hexagonal Pa2Si [P6_222] by r²SCAN -> ε_misfit on ZnO(0001) (best match with symmetry retained) 0.30 %, minimal coincident interface area (MCIA) with ZnO(0001) at 2% tolerance 27 Å², epitaxial strain on ZnO(0001) (best simple symmetry-preserving lattice match) 0.30 %, in-plane strain for the best simple epitaxial match to (0001)-oriented ZnO 0.30 %
a-HfSiO4 with an In overlayer by r²SCAN (remark: a learned potential made the glass) -> vacuum work function of the separated metal slab 3.93 eV, ideal work of separation with unrelaxed surfaces 0.204 J m⁻²
Cmce Ga(111) on Fm-3m LiH(100) by r²SCAN+rVV10 -> smallest cross-interface atomic separation 1.73 Å, interface dipole 1.64 eV
rhombohedral Hf2AlN [R-3m] by r²SCAN -> first-step mass gain due to Mg uptake 45.8 %
LaMg3(100) on hexagonal BN(0001), coincidence cell 2 by r²SCAN+rVV10 -> smallest cross-interface atomic separation 3.39 Å, interface dipole 1.00 eV
Ti4Co2O [Fd-3m] by r²SCAN -> first-step mass gain due to Mg uptake 2.5 %
Ti2C(110)/BaZrO3(110) Schottky contact, coincidence cell 2 by r²SCAN+rVV10 with HSE06 band edges (remark: this method failed a lab check: a barrier's change between two metals on one substrate) -> n-type Schottky barrier height 0.517 eV, p-type Schottky barrier height 4.16 eV
Fm-3m Li2S(110) on Pa-3 PtP2(110) by r²SCAN+rVV10 -> W_sep 1.16 J m⁻², smallest cross-interface atomic separation 2.43 Å, interface dipole -1.37 eV
cubic PbCd7Te8 [F-43m] by r²SCAN+rVV10 -> magnetization M 0.00 μB/atom
Na2HgO2(001) on trigonal La2O3(0001) by r²SCAN+rVV10 -> W_sep 0.633 J m⁻², smallest cross-interface atomic separation 2.28 Å, interface dipole -1.30 eV
NaCl(110) on GdScO3(100) by r²SCAN+rVV10 -> W_sep 0.939 J m⁻², smallest cross-interface atomic separation 2.17 Å, interface dipole -1.16 eV
orthorhombic KY4CoNi2C9 [Pmn2_1] by r²SCAN -> cell volume per atom 14.3 Å3/atom
Au(110)/GaAs(110) Schottky contact by r²SCAN+rVV10 with HSE06 band edges (remark: this method failed a lab check: a barrier's change between two metals on one substrate) -> n-type Schottky barrier height 0.798 eV, p-type Schottky barrier height 0.508 eV [lab value: Au on GaAs: Schottky barrier for electrons = 0.86 eV (298 K, n-type, wet etched surface, mean of distribution, BEEM), Schottky barrier for holes = 0.48 eV (298 K, vacuum-cleaved surface, capacitance intercept)]
HfSiS(001) on BeS(100) by r²SCAN+rVV10 -> smallest cross-interface atomic separation 2.27 Å, interface dipole -0.410 eV
Fm-3m Pt(111) on Im-3m Ta(100), fit 2 by r²SCAN+rVV10 -> W_sep 5.77 J m⁻², smallest cross-interface atomic separation 2.56 Å, ΔΦ (Pt relative to Ta) 1.97 eV
Ta(100) on cubic ZnS(100), coincidence cell 2 by r²SCAN+rVV10 -> smallest cross-interface atomic separation 2.45 Å, interface dipole -2.53 eV
InGaAs (31.25% In)/In0.25Al0.6875Ga0.0625As heterostructure, coherently strained to (001)-oriented In0.25Ga0.75As by HSE06+SOC -> valence band offset of In0.3125Ga0.6875As with respect to In0.25Al0.6875Ga0.0625As 0.390 eV, theoretical energy gap of In0.3125Ga0.6875As 0.809 eV
β-(Al0.125Ga0.875)2O3/β-AlIn0.25Ga0.75O3 heterostructure, coherently strained to (001)-oriented β-AlIn0.25Ga0.75O3 by a dielectric-dependent hybrid+SOC -> conduction band offset of β-AlIn0.25Ga0.75O3 with respect to β-(Al0.125Ga0.875)2O3 0.313 eV, theoretical energy gap of β-(Al0.125Ga0.875)2O3 5.30 eV, theoretical energy gap of β-AlIn0.25Ga0.75O3 5.75 eV
tetragonal Ca2MgMn2As2O2 [I4/mmm], double counting: following, kelvin: 600 by r²SCAN+DMFT at 600 K, paramagnetic -> maximum persistent local magnetic moment along one axis in the paramagnetic state (DMFT) 4.46 μB, maximum instantaneous local moment along a single axis (DMFT) 4.52 μB
TbHg(100) on ZnSe(100) by r²SCAN+rVV10 -> smallest cross-interface atomic separation 2.72 Å, interface dipole -2.42 eV
NbC(100)–monolayer ZrSe2 interface by r²SCAN+rVV10 -> work of separation without relaxation 0.915 J m⁻², equilibrium interlayer distance d_eq 2.85 Å, contact work function 3.76 eV, shift of the vacuum level caused by the 2D overlayer 1.26 eV
MgPdF6(0001) on a CaPtF6(01-12) substrate by r²SCAN+rVV10 with HSE06 band edges -> valence band offset of MgPdF6 with respect to CaPtF6 -2.54 eV, conduction band offset of MgPdF6 with respect to CaPtF6 -2.95 eV
Pd3Sn(100) on CaS(100) by r²SCAN+rVV10 -> smallest cross-interface atomic separation 2.64 Å, interface dipole 1.82 eV
Fm-3m MgO(100) on Pnma SrHfO3(101), fit 2 by r²SCAN+rVV10 -> W_sep 2.00 J m⁻², smallest cross-interface atomic separation 2.10 Å, interface dipole -0.430 eV
In0.9375Ga0.0625As/In0.8125Al0.1875P on AlAs0.375Sb0.625(001) by HSE06+SOC -> conduction band offset of In0.8125Al0.1875P with respect to In0.9375Ga0.0625As 0.705 eV, valence band offset of In0.9375Ga0.0625As with respect to In0.8125Al0.1875P 0.443 eV, theoretical energy gap of In0.9375Ga0.0625As 0.334 eV, theoretical energy gap of In0.8125Al0.1875P 1.48 eV
cubic V2SiO4 [Fd-3m] by r²SCAN -> largest site-resolved magnetic moment 2.05 μB, saturation magnetisation μ_0M_s 0.00 T, energy by which FM order is favored over the best competing order -448 meV per magnetic atom
Pm-3m BaSnO3(100) on R-3m Ba3V2O8(0001) by r²SCAN+rVV10 with HSE06 band edges -> valence band offset of BaSnO3 with respect to Ba3V2O8 0.902 eV, conduction band offset of BaSnO3 with respect to Ba3V2O8 -1.86 eV
LiF(100) on a TaBO4(110) substrate by r²SCAN+rVV10 with HSE06 band edges -> valence band offset of LiF with respect to TaBO4 -1.98 eV, conduction band offset of LiF with respect to TaBO4 4.58 eV
GaAs(110) on CdSiAs2(110) by r²SCAN+rVV10 -> W_sep 1.55 J m⁻², smallest cross-interface atomic separation 2.40 Å, interface dipole 0.0839 eV
W3O7 [P3] by r²SCAN -> cell volume per atom 11.3 Å3/atom
P63/mmc Hf(10-10) on Fd-3m C(111), fit 2 by r²SCAN+rVV10 -> smallest cross-interface atomic separation 2.15 Å
a-Sc0.8Hf0.2O1.6–4H-SiC interface by r²SCAN (remark: a learned potential made the glass) -> density of the dielectric 4.80 g/cc, optical permittivity of the dielectric 4.08